Calculated properties

Task: estimate the r²SCAN result for the (10-10) surface plane of Ag5Au in P-62m, No. 189 (thickness t = 12.9 Å).
Answer: electron work function 4.17 eV